{"compound": "SrAgCuTe2 (strontium silver copper telluride)", "space_group": "Pnma, orthorhombic", "method": "HSE06+D3", "theoretical E_g^dir [eV]": 1.73, "theoretical fundamental gap including spin–orbit effects [eV]": 1.51, "mass per unit volume [g/cc]": 6.84, "energy relative to the most stable decomposition products [meV per atom]": 18}
{"compound": "BaSrTh2Sc4Pt2Ge2N2", "space_group": "P4/nmm, tetragonal", "method": "r2SCAN", "heat of formation [eV atom⁻¹]": -1.3}
{"compound": "Y3Sc3Ni2", "space_group": "Pmc21", "method": "r2SCAN", "V/N [Å³ per atom]": 24}
{"compound": "Li2ThI6 (lithium thorium iodide)", "space_group": "P321, trigonal", "method": "HSE06", "theoretical E_g^dir [eV]": 3.85, "theoretical fundamental gap including spin–orbit effects [eV]": 3.54}
{"compound": "Heusler YCu2In", "space_group": "Fm-3m", "method": "r2SCAN", "theoretical band gap E_g [eV]": 0.0}
{"compound": "Ba21OSe6S8F12(2-1-14)", "space_group": "P31m, trigonal", "method": "the study of a molecule's splitting in DFT (r2SCAN, on a path from the gas that only a learned potential relaxed)", "remark": "on the first side of (2−1−14)", "r²SCAN barrier height E_b for dissociative chemisorption of gaseous H2 [eV]": 0}
{"compound": "Cd3ZnTe4 (cadmium zinc telluride)", "space_group": "P6_3mc, hexagonal", "system": "hydrogen interstitial", "method": "the study of a defect (r2SCAN+rVV10, against HSE06's band edges)", "energy of formation of the defect with the Fermi energy at the gap centre, in the growth limit that favours it [eV]": 2.06}
{"compound": "Cu3AsSe2S2(101)", "space_group": "C2, monoclinic", "method": "r2SCAN", "molecular CH4 adsorption energy (DFT, r2SCAN) [eV]": -0.08}
{"compound": "RbY5Te14 (rubidium yttrium telluride)", "space_group": "P2_1/m, monoclinic", "method": "r2SCAN+rVV10", "magnetic moment [μB per atom]": 0.0}
{"compound": "Ce2Mo3O12", "space_group": "C2/c", "method": "r2SCAN", "bulk modulus K [GPa]": 60}
{"compound": "Zr2NiCuInSn", "space_group": "R3m, rhombohedral", "method": "LDA", "magnetic moment [μB per atom]": 0.0}
{"compound": "Mo3Si5B", "space_group": "Cmcm, orthorhombic", "method": "r2SCAN", "heat of formation [eV atom⁻¹]": -0.4}
{"compound": "Sr5LaSn4O14 (strontium lanthanum tin oxide)", "space_group": "Cm, monoclinic", "method": "r2SCAN+rVV10", "magnetic moment [μB per atom]": 0.0}
{"compound": "PtSO4", "space_group": "P42/m", "method": "r2SCAN", "V/N [Å³ per atom]": 14}
{"compound": "SnGe2 (tin germanide)", "space_group": "Pmma, orthorhombic", "system": "(103) face", "method": "r2SCAN", "surface energy σ [J/m2]": 0.8}
{"compound": "LiPa2TaO8 (lithium protactinium tantalum oxide)", "space_group": "C222_1, orthorhombic", "method": "r2SCAN", "V/N [Å³ per atom]": 14}